Task: estimate the DFT-PBEsol result for intermetallic SrAl2Zn2Ga2 (space group R-3m) (on the lattice of SrMg2Zn2Ga2).
Answer: density of states within about 0.2 eV of the Fermi level 0.335 states/eV per atom

Q: What does DFT (LDA) give for Ca3SeTe2 (space group Immm) (remark: doubtful)?
A: The electron effective mass is 0.34 m_e.

Task: estimate the SevenNet-l3i5 (machine-learned potential) result for RbLi2F3 (rubidium lithium fluoride) (space group Immm).
Answer: formation energy -2.87 eV/atom

Task: estimate the MACE-MPA-0+D3(BJ) (machine-learned potential) result for CdZn4S2Te3 (space group R3m) (+1.6% biaxial strain in the (10-10) plane).
Answer: lowest optical phonon at the zone centre (negative if imaginary) 26.03 cm⁻¹